Calculated properties

| Compound | Space group | Functional | Remark | Volume [Å³ per atom] |
|---|---|---|---|---|
| La3Co2O7 | I4/mmm | r²SCAN+rVV10 | doubtful | 12.0 |